Compound  System  Functional  Remark  Depth of the thermodynamic transition level ε(+2/0) below the CBM, using the most stable site for each charge [eV]
an O vacancy in amorphous In-Zn oxide (In:Zn = 1:1)  162-atom sample no. 6  HSE  a learned potential made the glass; not checked against measurements; the RPA puts such levels lower in energy  -0.22